First-principles data

HSE06@PBE run on HfZrS4 (C2/m) finished: calculated E_gap = 1.7 eV